DFT results

r2SCAN shifted to the HSE06 gap predicts that BaPbGeO4 (P212121) has an onset of direct absorption at 1 per μm of 4.81 eV, a calculated onset above band gap of 0.08 eV, an onset of direct absorption at 10 per μm of 4.84 eV, a direct absorption at 589 nm of 0.00 per μm and an efficiency of an ideal solar cell 0.5 μm thick by direct absorption of 0.0 %.
r2SCAN shifted to the HSE06 gap predicts that RbHo(SO4)2 (P-3) (remark: 4f levels left out) has an onset of direct absorption at 1 per μm of 7.94 eV, a calculated onset above band gap of 0.30 eV, an onset of direct absorption at 10 per μm of 8.03 eV, a direct absorption at 589 nm of 0.00 per μm and an efficiency of an ideal solar cell 0.5 μm thick by direct absorption of 0.0 %.
r2SCAN+U shifted to the HSE06 gap gives Li2VBr4 (Cmmm) an onset of direct absorption at 1 per μm of 4.51 eV, a calculated onset above band gap of 0.28 eV, an onset of direct absorption at 10 per μm of 5.68 eV, a direct absorption at 589 nm of 0.00 per μm and an efficiency of an ideal solar cell 0.5 μm thick by direct absorption of 0.0 %.
r2SCAN shifted to the HSE06 gap gives Na2C2O4 (P21/c) an onset of direct absorption at 1 per μm of 5.36 eV, a calculated onset above band gap of 0.18 eV, an onset of direct absorption at 10 per μm of 6.48 eV, a direct absorption at 589 nm of 0.00 per μm and an efficiency of an ideal solar cell 0.5 μm thick by direct absorption of 0.0 %.
r2SCAN+rVV10 shifted to the HSE06 gap gives LiH2SI (Pmma) an onset of direct absorption at 1 per μm of 4.98 eV, a calculated onset above band gap of 0.28 eV, an onset of direct absorption at 10 per μm of 5.21 eV, a direct absorption at 589 nm of 0.00 per μm and an efficiency of an ideal solar cell 0.5 μm thick by direct absorption of 0.0 %.
r2SCAN shifted to the HSE06 gap predicts that LiCmMo2O8 (I-4) has an onset of direct absorption at 1 per μm of 4.76 eV, a calculated onset above band gap of 0.24 eV, an onset of direct absorption at 10 per μm of 4.96 eV, a direct absorption at 589 nm of 0.00 per μm and an efficiency of an ideal solar cell 0.5 μm thick by direct absorption of 0.0 %.
r2SCAN shifted to the HSE06 gap predicts that Ba2Cu5F14 (C2/c) has an onset of direct absorption at 1 per μm of 4.60 eV, a calculated onset above band gap of 0.19 eV, an onset of direct absorption at 10 per μm of 4.87 eV, a direct absorption at 589 nm of 0.00 per μm and an efficiency of an ideal solar cell 0.5 μm thick by direct absorption of 0.0 %.
r2SCAN shifted to the HSE06 gap gives Hf3SiO8 (I-42m) an onset of direct absorption at 1 per μm of 6.58 eV, a calculated onset above band gap of 0.27 eV, an onset of direct absorption at 10 per μm of 6.79 eV, a direct absorption at 589 nm of 0.00 per μm and an efficiency of an ideal solar cell 0.5 μm thick by direct absorption of 0.0 %.
r2SCAN+U shifted to the HSE06 gap predicts that CaVO2 (R-3m) has an onset of direct absorption at 1 per μm of 3.42 eV, a calculated onset above band gap of 0.12 eV, an onset of direct absorption at 10 per μm of 4.10 eV, a direct absorption at 589 nm of 0.00 per μm and an efficiency of an ideal solar cell 0.5 μm thick by direct absorption of 1.6 %.
r2SCAN+rVV10 shifted to the HSE06 gap predicts that C3H10Cd2N2Se2 (Cmc21) has an onset of direct absorption at 1 per μm of 3.40 eV, a calculated onset above band gap of 0.00 eV, an onset of direct absorption at 10 per μm of 3.83 eV, a direct absorption at 589 nm of 0.00 per μm and an efficiency of an ideal solar cell 0.5 μm thick by direct absorption of 1.7 %.
r2SCAN+rVV10 shifted to the HSE06 gap predicts that NaSr3Cl7 (Cmcm) has an onset of direct absorption at 1 per μm of 6.31 eV, a calculated onset above band gap of 0.28 eV, an onset of direct absorption at 10 per μm of 7.48 eV, a direct absorption at 589 nm of 0.00 per μm and an efficiency of an ideal solar cell 0.5 μm thick by direct absorption of 0.0 %.
r2SCAN shifted to the HSE06 gap with spin–orbit coupling predicts that CsBi2Br7 (P-1) has an onset of direct absorption at 1 per μm of 2.93 eV, a calculated onset above band gap of 0.07 eV, an onset of direct absorption at 10 per μm of 2.94 eV, a direct absorption at 589 nm of 0.00 per μm and an efficiency of an ideal solar cell 0.5 μm thick by direct absorption of 5.3 %.
r2SCAN shifted to the HSE06 gap predicts that LiMo2O5(AsO4) (Pmmn) has an onset of direct absorption at 1 per μm of 4.75 eV, a calculated onset above band gap of 0.48 eV, an onset of direct absorption at 10 per μm of 5.03 eV, a direct absorption at 589 nm of 0.00 per μm and an efficiency of an ideal solar cell 0.5 μm thick by direct absorption of 0.0 %.
r2SCAN+rVV10 shifted to the HSE06 gap gives RbK(NH2)2 (Pm) an onset of direct absorption at 1 per μm of 3.57 eV, a calculated onset above band gap of 0.08 eV, an onset of direct absorption at 10 per μm of 5.72 eV, a direct absorption at 589 nm of 0.00 per μm and an efficiency of an ideal solar cell 0.5 μm thick by direct absorption of 0.9 %.
r2SCAN+rVV10 shifted to the HSE06 gap gives K5Na3Cl8 (R-3m) an onset of direct absorption at 1 per μm of 6.49 eV, a calculated onset above band gap of 0.01 eV, an onset of direct absorption at 10 per μm of 7.19 eV, a direct absorption at 589 nm of 0.00 per μm and an efficiency of an ideal solar cell 0.5 μm thick by direct absorption of 0.0 %.
r2SCAN+rVV10 shifted to the HSE06 gap gives C14H10F2O4S2 (P-1) an onset of direct absorption at 1 per μm of 3.28 eV, a calculated onset above band gap of 0.06 eV, an onset of direct absorption at 10 per μm of 3.31 eV, a direct absorption at 589 nm of 0.00 per μm and an efficiency of an ideal solar cell 0.5 μm thick by direct absorption of 2.0 %.
r2SCAN shifted to the HSE06 gap predicts that K3CaMg2H9 (P-3m1) has an onset of direct absorption at 1 per μm of 4.61 eV, a calculated onset above band gap of 0.28 eV, an onset of direct absorption at 10 per μm of 5.33 eV, a direct absorption at 589 nm of 0.00 per μm and an efficiency of an ideal solar cell 0.5 μm thick by direct absorption of 0.0 %.
r2SCAN shifted to the HSE06 gap gives KHoBeF6 (P21/m) (remark: 4f levels left out) an onset of direct absorption at 1 per μm of 10.10 eV, a calculated onset above band gap of 0.24 eV, an onset of direct absorption at 10 per μm of 10.87 eV, a direct absorption at 589 nm of 0.00 per μm and an efficiency of an ideal solar cell 0.5 μm thick by direct absorption of 0.0 %.
r2SCAN+rVV10 shifted to the HSE06 gap predicts that ZnIn2SnCl6 (P1) has an onset of direct absorption at 1 per μm of 3.18 eV, a calculated onset above band gap of 0.10 eV, an onset of direct absorption at 10 per μm of 3.27 eV, a direct absorption at 589 nm of 0.00 per μm and an efficiency of an ideal solar cell 0.5 μm thick by direct absorption of 2.8 %.
r2SCAN+U shifted to the HSE06 gap gives Cr2O3 (R-3) an onset of direct absorption at 1 per μm of 4.42 eV, a calculated onset above band gap of 0.48 eV, an onset of direct absorption at 10 per μm of 4.76 eV, a direct absorption at 589 nm of 0.00 per μm and an efficiency of an ideal solar cell 0.5 μm thick by direct absorption of 0.0 %.
r2SCAN+rVV10 shifted to the HSE06 gap gives C2H10N2O8P2Zn2 (C2/c) an onset of direct absorption at 1 per μm of 6.92 eV, a calculated onset above band gap of 0.60 eV, an onset of direct absorption at 10 per μm of 7.73 eV, a direct absorption at 589 nm of 0.00 per μm and an efficiency of an ideal solar cell 0.5 μm thick by direct absorption of 0.0 %.
r2SCAN+U shifted to the HSE06 gap gives Al4Cr2O9 (P-3c1) an onset of direct absorption at 1 per μm of 5.46 eV, a calculated onset above band gap of 0.07 eV, an onset of direct absorption at 10 per μm of 5.57 eV, a direct absorption at 589 nm of 0.00 per μm and an efficiency of an ideal solar cell 0.5 μm thick by direct absorption of 0.0 %.
r2SCAN+rVV10 shifted to the HSE06 gap gives Ca(NH3)2Cl2 (Imma) an onset of direct absorption at 1 per μm of 6.53 eV, a calculated onset above band gap of 0.06 eV, an onset of direct absorption at 10 per μm of 7.53 eV, a direct absorption at 589 nm of 0.00 per μm and an efficiency of an ideal solar cell 0.5 μm thick by direct absorption of 0.0 %.
r2SCAN+U+rVV10 shifted to the HSE06 gap predicts that CsMn2PuBr8 (R-3) has an onset of direct absorption at 1 per μm of 3.88 eV, a calculated onset above band gap of 0.75 eV, an onset of direct absorption at 10 per μm of 5.57 eV, a direct absorption at 589 nm of 0.00 per μm and an efficiency of an ideal solar cell 0.5 μm thick by direct absorption of 0.3 %.
r2SCAN+U shifted to the HSE06 gap predicts that CoTi2O5 (Cmcm) has an onset of direct absorption at 1 per μm of 3.58 eV, a calculated onset above band gap of 0.40 eV, an onset of direct absorption at 10 per μm of 4.07 eV, a direct absorption at 589 nm of 0.00 per μm and an efficiency of an ideal solar cell 0.5 μm thick by direct absorption of 1.1 %.
r2SCAN shifted to the HSE06 gap predicts that CsSb(PO4)2 (R-3) has an onset of direct absorption at 1 per μm of 5.56 eV, a calculated onset above band gap of 0.31 eV, an onset of direct absorption at 10 per μm of 5.84 eV, a direct absorption at 589 nm of 0.00 per μm and an efficiency of an ideal solar cell 0.5 μm thick by direct absorption of 0.0 %.
r2SCAN shifted to the HSE06 gap gives FrHPO3F (P-1) an onset of direct absorption at 1 per μm of 7.53 eV, a calculated onset above band gap of 0.81 eV, an onset of direct absorption at 10 per μm of 8.98 eV, a direct absorption at 589 nm of 0.00 per μm and an efficiency of an ideal solar cell 0.5 μm thick by direct absorption of 0.0 %.
r2SCAN shifted to the HSE06 gap predicts that Na2PdF4 (P21/c) has an onset of direct absorption at 1 per μm of 4.38 eV, a calculated onset above band gap of 0.74 eV, an onset of direct absorption at 10 per μm of 7.26 eV, a direct absorption at 589 nm of 0.00 per μm and an efficiency of an ideal solar cell 0.5 μm thick by direct absorption of 0.2 %.
r2SCAN shifted to the HSE06 gap with spin–orbit coupling predicts that BiAlO3 (Pmc21) has an onset of direct absorption at 1 per μm of 3.71 eV, a calculated onset above band gap of 0.44 eV, an onset of direct absorption at 10 per μm of 4.23 eV, a direct absorption at 589 nm of 0.00 per μm and an efficiency of an ideal solar cell 0.5 μm thick by direct absorption of 0.4 %.
r2SCAN shifted to the HSE06 gap gives CsPrCr2O8 (P-3m1) (remark: 4f levels left out) an onset of direct absorption at 1 per μm of 4.18 eV, a calculated onset above band gap of 0.08 eV, an onset of direct absorption at 10 per μm of 4.26 eV, a direct absorption at 589 nm of 0.00 per μm and an efficiency of an ideal solar cell 0.5 μm thick by direct absorption of 0.0 %.
r2SCAN+rVV10 shifted to the HSE06 gap predicts that RbKIn2I4 (P2/m) has an onset of direct absorption at 1 per μm of 3.35 eV, a calculated onset above band gap of 0.23 eV, an onset of direct absorption at 10 per μm of 3.85 eV, a direct absorption at 589 nm of 0.00 per μm and an efficiency of an ideal solar cell 0.5 μm thick by direct absorption of 2.3 %.
r2SCAN+rVV10 shifted to the HSE06 gap predicts that TaPNCl7 (P21/c) has an onset of direct absorption at 1 per μm of 4.45 eV, a calculated onset above band gap of 0.03 eV, an onset of direct absorption at 10 per μm of 4.67 eV, a direct absorption at 589 nm of 0.00 per μm and an efficiency of an ideal solar cell 0.5 μm thick by direct absorption of 0.0 %.